Crystal & Symmetry & Case & Functional & Remark & Result \\
\hline
a-InGaZnO$_{4}$ obtained at a quenching rate of 3 K ps⁻¹ & - & Zn atom (bonded to 4 O and 1 H; to 4 O without the defect; 1.84 Å from the defect) at interstitial H (charge -1; as H on metal; nearest metals Ga at 1.6 Å, Zn at 1.8 Å, Zn at 2.5 Å, Ga at 2.6 Å and Zn at 2.7 Å) & LAK on r²SCAN geometries & such values missed their lab check; a learned potential made the glass; usually not the lowest form at this charge & nuclear quadrupole coupling constant C_Q of ⁶⁷Zn 15.6 MHz \\
amorphous Ga-Zn oxide (Ga:Zn = 1:5) & - & Zn atom (bonded to 4 O at 1.93 to 2.06 Å) (the higher in coupling of 2 such), defect-free, quenched sample 1 & HSE06 on r²SCAN geometries & such values missed their lab check; a learned potential made the glass & nuclear quadrupole coupling constant C_Q of ⁶⁷Zn 21.4 MHz \\
Mg-Ta co-doped h-BN-like AlN (25% Mg, 12.5% Ta of cation sites), constrained to be planar & - & pinned to the wurtzite polymorph's (0001) surface mesh, biaxial in-plane strain of -2%, cation disorder from a single Al$_{30}$Mg$_{12}$Ta$_{6}$N$_{48}$ SQS & r²SCAN+rVV10 & - & Al effective coordination number 3.4; mean bond length of aluminum atoms 1.810 angstrom; Ta effective coordination number 3.9; mean bond length of tantalum atoms 1.923 angstrom; Mg effective coordination number 3.5; mean bond length of magnesium atoms 1.929 angstrom \\
amorphous multicomponent oxide with In, Ga and Zn cations in a mole ratio of 2:2:1 & - & hydroxyl's O at interstitial H (charge +1) & LAK with a full core hole on r²SCAN geometries & such values missed their lab check; a learned potential made the glass; some sites include a lasting rearrangement of the glass & mean O K-edge absorption onset over 16 sites (cross-section threshold 0.25 Mb, 1 eV broadening, calibrated to the measured ZnO peak) 533.59 eV; O K-edge XAS leading-edge position at a cross section of 0.25 Mb, minimum over 16 absorbing sites, with 1 eV broadening and energies calibrated to the measured ZnO peak 532.74 eV; oxygen K-edge X-ray absorption threshold, highest of 16 sites, taken where the cross section reaches 0.25 Mb with 1 eV broadening and calibration against the measured peak of ZnO 534.32 eV; standard deviation (1σ) of the O K-edge absorption onset over 16 sites 0.41 eV; onset energy of oxygen K-shell absorption (0.25 Mb crossing, 1 eV spectral broadening, calibrated with the measured ZnO peak, average of the 3 atoms with bonds to 1 Ga and 1 Zn) 533.78 eV; onset energy of oxygen K-shell absorption (0.25 Mb crossing, 1 eV spectral broadening, calibrated with the measured ZnO peak, average of the 3 atoms with bonds to 1 In and 1 Ga) 533.61 eV \\
gas-phase reaction W(CO)5(NCMe) → W(CO)4(NCMe) + CO & - & NCMe: acetonitrile & a collision-limit estimate on ωB97M-V//PBE0-D3(BJ) & not checked against measurements & log10(k∞,max/s⁻¹) at 200 °C 0.7; log10(k∞,max/s⁻¹) at 300 °C 3.9; log10(k∞,max/s⁻¹) at 400 °C 6.2 \\
Mo(110) surface reaction step Al(CH$_{3}$)$_{3}$(s) + MoO$_{2}$F$_{2}$(s) → Al(CH$_{3}$)$_{3}$F(s) + MoO$_{2}$F(s), with (s) denoting an adsorbed surface species & - & - & RPBE//rev-vdW-DF2 & this method puts whole depositions too far uphill & ΔE$_{r}$ (each adsorbed species calculated separately) -0.19 eV \\
magnesia (MgO) & Fm$\bar{3}$m & substitutional titanium on the magnesium site, minimum-energy configuration at every charge state & HSE06 & not checked against measurements & one third of the trace of the isotropic elastic dipole tensor, Tr(P)/3, in the +2 charge state with the Fermi energy at the valence-band edge (positive if the defect expands the lattice) 3.0 eV \\
monoclinic hafnium dioxide & P2$_{1}$/c & manganese interstitial & DD-RSH-CAM & a lower state may be missing; less sure for a partly filled d or f shell; a charge may not be stable; the carriers may be the host's own; this method missed its lab check & transition level (+4/+3) above E$_{v}$ 0.14 eV; transition level (+4/+3) below E$_{c}$ 6.64 eV \\
hydroxylated monoclinic ZrO$_{2}$($\bar{1}$11) surface with a bridging OH density of 4.5 nm⁻² & - & reaction O-Zr(C5H5)(NMe2)2* + O3 → O-Zr(NMe2)2(C5H5O3)* (oxidant's insertion; following O-H* + ZrCp(NMe2)3 → O-Zr(C5H5)(NMe2)2* + HNMe2; the grafted Zr is bonded to two O of the surface), 1.33 nm² surface cell & RPBE//r²SCAN+rVV10 & not checked against measurements; a higher saddle may lie on the way; an electron probably moves on adsorption; one determinant describes ozone poorly; the surface has already gained unpaired spins & activation energy with respect to the adsorbed reactant 0.73 eV \\
Ca-Hf co-doped wurtzite AlN with 4.17% Ca and 4.17% Hf on the cation sites & - & unstressed, disorder represented by a single Al$_{44}$Ca$_{2}$Hf$_{2}$N$_{48}$ quasirandom cell & HSE06 & not checked against measurements & a lattice parameter 3.156 angstrom; lattice constant c 5.002 angstrom \\
uncovered Mo(110) compared with a SiOCH surrogate, methylated amorphous SiO$_{2}$ carrying 2.8 Si-bound CH$_{3}$ and 1.4 OH per nm² & - & initial uptake of MoCl5 after the inhibitor acetylacetone (enol) (100 Pa; a layer with a one-molecule gap in each cell wherever it stays), under 10 Pa of precursor & transition-state theory on rev-vdW-DF2//r²SCAN+rVV10 (no better than guessing on published processes) & this method missed its lab check on sticking probabilities; first steps on ideal surfaces, not a film's selectivity; one patch of a glass that a learned potential made; the slab may have a lower form; this approach missed its lab check on selectivity; uptake on Mo(110) may be too high & log10 of the relative uptake rate on Mo(110) versus SiOCH at 250 °C 4.2; log10 of the relative uptake rate on Mo(110) versus SiOCH at 400 °C 4.3 \\
fourth transition state in the aqueous cleavage of the Ta-O bond of TaO(OH)2-OTaO(OH)2 (a cluster model of Ta2O5) by H2SO4 & - & 3 further explicit waters, etchant at 1 mol/L, its parts already together, a path on which the metal first binds the new group; at this point: Ta-O breaks & B3LYP-D4/C-PCM & - & length of the Ta–O bond to the leaving group 3.201 angstrom; absolute value of the imaginary frequency 57 cm^-1 \\
coincidence interface of NiAl(110) with N-terminated wurtzite AlN(000-1) & - & near-coincidence 8:11 cell, rotated through 12.4°, AlN layer under 3.7% and -2.7% in-plane strain & r²SCAN+rVV10 & not checked against measurements; an idealized interface; the partner is strained, as a thick film wouldn't be; a lower structure may exist; its electronic or magnetic state is unsure & work of separation between the interfacial NiAl layer and the rest of the NiAl 3.85 J/m² \\
2H-aluminium nitride & - & argon interstitial, at the chemical-potential limit giving the lowest formation energy, Δμ(Ar) = 0 eV (elemental reference) & r²SCAN with HSE06 band edges & a lower state may be missing; not converged with the cell's size; an unsure finite-size correction; not checked against measurements & defect formation energy ΔH$_{D}$,q (q = +2, E$_{F}$ = E$_{V}$) 7.49 eV \\
HF$_{2}$⁻-induced splitting of the Si–N bond of the water-solvated silicon nitride cluster Si(NH$_{2}$)$_{2}$F-NHSiH$_{3}$ & - & 1 further explicit water, etchant at 1 mol/L, associative path & ωB97M-V/SMD//B3LYP-D4 & this method missed its lab check; with so few waters the separated reactants lie too high, so the etchant seems too reactive & G$_{rel}$ of the reactant complex (RC) at 25 °C, with the infinitely separated reactants set to zero 25.3 kJ mol⁻¹; G$_{rel}$ of the Si–F bond-forming, H-transfer transition state TS1 (25 °C, zero at separated reactants) 40.3 kJ mol⁻¹; relative free energy ΔG of the adduct IM1 at 25 °C (separated reactants taken as zero) 21.2 kJ mol⁻¹; free energy of intermediate 2 (an adduct) with respect to the isolated reactants at 25 °C -13.0 kJ mol⁻¹; Gibbs energy ΔG of transition state 3 (silicon–fluorine bond formation) at 25 °C with respect to the reactants at infinite separation 28.9 kJ mol⁻¹; ΔG(INT3, adduct) vs. separated reactants at 25 °C -18.5 kJ mol⁻¹ \\
NH$_{2}$/NH-terminated amorphous Si$_{3}$N$_{4}$ (4.3 NH$_{2}$/nm², 4.3 NH/nm²) & - & reaction Mo(CO)6 → MoC6O6(NH2)* (in which the surface's Si-N bond parts, with what it took from the surface in brackets) at a full inhibitor layer of CF3COOH (bound by CF3COOH + NH2* → C2O2F3* + NH3; 3.4 per nm²), cell footprint 1.16 nm², gas pressure set to 10 Pa & transition-state theory on ωB97M-V//r²SCAN+rVV10 & not checked against measurements; its edge-sharing tetrahedra may be unusually reactive; one patch of a glass that a learned potential made; the slab has a lower form; with estimated vibrations & lg(r$_{net}$ / s⁻¹) per site, competing pathways excluded, T = 150 °C -22.1; lg(r$_{net}$ / s⁻¹) per site, competing pathways excluded, T = 250 °C -17.9; lg(r$_{net}$ / s⁻¹) per site, competing pathways excluded, T = 350 °C -15.1 \\
gas-phase dissociative electron attachment e⁻ + CoCp(NH3) → CoCp⁻ + NH3 & - & - & r²SCAN-D4//ωB97X-D3(BJ) & not checked against measurements; a structure keeps a stray imaginary mode & thermochemical threshold at 0 K 0.48 eV \\
α-cristobalite SiO$_{2}$(101) surface with 4.9 single silanol groups per nm² & - & band of the scissor of CH2 bonded to two C (mixed with the antisymmetric deformation of CH3 bonded to O; antisymmetric deformation of CH3 bonded to C; 2 modes per cell) at the reacting site after the step O-H* + Si(nPr)(OMe)3 → O-Si(nPr)(OMe)2* + MeOH, cell area 1.6 nm² & PBEsol & such values missed their lab check in r2SCAN+rVV10; the product may have lower forms & ω$_{harm}$ (intensity-weighted mean) 1419 cm^-1 \\
non-crystalline Al$_{2}$O$_{3}$ with 7.2 surface OH groups per square nanometer & - & reaction O-H* + HfCl4 → O-HfCl3* + HCl at a full inhibitor layer of aniline (bound by aniline + OH* → C6H6N* + H2O; 4.5 per nm²), less one molecule per cell,, 1.11 nm² supercell & HSE06-D3(BJ)//r²SCAN+rVV10 & not checked against measurements; a higher saddle may lie on the way; from a constrained structure, not a true saddle; one patch of a glass that a learned potential made; the slab has a lower form & transition-state energy relative to the separated reactants -0.71 eV; energy barrier with respect to the adsorbed state 1.01 eV; TS energy on the inhibited surface relative to that on the uninhibited surface, each at its best site 1.17 eV \\
clean Ir(111) surface & - & reaction HfCl4 → HfCl3* + Cl*, 1.02 nm² supercell & rev-vdW-DF2//r²SCAN+rVV10 & not checked against measurements & reaction energy before product desorption, relative to the separated reactants -1.38 eV \\
H/Si(100)-(2×1) at one H per dimer atom & - & reaction Mo(CO)6 → Mo(CO)5* + CO, cell footprint 1.18 nm², gas pressure set to 10 Pa & transition-state theory on r²SCAN+rVV10 & this method missed its lab check on sticking probabilities & lg(r$_{net}$ / s⁻¹) per site, competing pathways excluded, T = 150 °C -12.2; lg(r$_{net}$ / s⁻¹) per site, competing pathways excluded, T = 250 °C -9.7; lg(r$_{net}$ / s⁻¹) per site, competing pathways excluded, T = 350 °C -8.0; lg(r$_{net}$ / s⁻¹) per site, competing pathways excluded, T = 450 °C -6.7 \\
SiOCN glass (H atomic fraction 11%, model stoichiometry Si$_{40}$O$_{40}$N$_{18}$C$_{10}$H$_{14}$) & - & reaction Si-C + NH3 → Si-NH2 + H-C of one molecule with one Si-C bond, at one 1.89 Å bond picked for a low transition state, with the attacked Si bonded to 2 O, 1 N and 1 C, and the leaving C to 2 H and 2 Si at angles of 101°, 111° and 118° to the bond & rev-vdW-DF2 on r²SCAN+rVV10 geometries & the same calculation in r2SCAN+rVV10 missed its lab check on reaction energies; the glass is a bond-switching model & E(product) − E(empty glass) − E(free molecule) -0.81 eV \\
Cu$_{3}$Al & Pmmn & free-standing (100) nanofilm (thickness 0.21 nm), 1-atomic-layer slab, lattice constant a smaller than b & PBEsol on rescaled r²SCAN geometries & this method missed its lab check on elements' work functions; may not be converged in k-points & WF 4.47 eV \\
the gas-phase dissociative ionization e⁻ + NbO(OH)2 → Nb(OH)2⁺ + O + 2 e⁻ & - & - & r²SCAN-D4//ωB97X-D3(BJ) & not checked against measurements & thermochemical threshold at 0 K 14.74 eV \\